First-principles data

Compound, Symmetry, System, Method, Remark, Result
Mn2CoSn, F-43m, -, DFT-r2SCAN, -, average DOS within approximately ±0.4 eV of the Fermi level 0.786 states/eV per atom; near-EF spin polarization -58.05 %; maximum site-projected spin moment 3.423 μ_B
tetragonal Ti2Sr2AsSbOF2, I4mm, -, SevenNet-0 (machine-learned potential), -, C44 30.91 GPa; Hill-averaged Poisson ratio 0.310; longitudinal sound speed in the polycrystalline material 4.749 km s⁻¹; transverse wave speed cT in a polycrystalline solid 2.491 km s⁻¹; θD from elastic constants 310.6 K
monoclinic Pt4La3Ge2, C2/m, -, DFT-PBEsol, -, V/N 22.1 A^3/atom
orthorhombic InAlBaPo4, I222, -, DFT-PBEsol, -, harmonic average of the effective mass of holes over crystal directions 0.170 m₀; shear modulus (VRH average) 13.86 GPa; Hill-averaged Young's modulus 34.78 GPa; maximum phonon frequency at Γ (simulation cell) 268.1 1/cm; BaAl2Po4–BaIn2Po4 mixing energy (I422 endmembers as reference) 1.833 meV atom⁻¹; Hill-averaged Poisson ratio 0.254
(0001) rhombohedral NdOF surface, -, slab thickness = 13.0 Å, DFT-PBEsol, "doubtful: the run may have ended in a false, metastable or unconverged electronic or spin state", surface energy σ 0.98 J/m2
In3AsS2, Immm, -, DFT (LDA), doubtful: it includes the strain energy of another functional's geometry, formation energy -0.43 eV per atom
rhombohedral NiPd2Co, R3m, -, EAM (force field), -, V/N 13.2 A^3/atom
monoclinic Nb2PdS6, C2/m, "Cl_S center (site 1 of 3), 8.33% Cl doping", DFT (LDA), -, average DOS within approximately ±0.4 eV of the Fermi level 0.230 states/eV per atom